Computed values

At the DFT (r2SCAN) level, Ca5Pt4 (space group C2/m) (+1.5% biaxial strain in the (001) plane) shows a longest Ca bond length in the first coordination shell of 3.271 Å and an out-of-plane strain normal to (001) of -1.726 %. At the DFT (PBEsol) level, C6CrMo2NbW2 (space group #8) shows a density of states N(E) averaged over approximately E_F ± 0.4 eV of 0.344 states/eV per atom. At the hybrid DFT (HSE06) level, F7PbSb (space group #2) shows a computed band gap E_g of 5.52 eV. According to optB88-vdW+SOC, NpPt (space group #63) (biaxially strained by +2% in the (001) plane) has a net spin moment of 1.71 μ_B/atom.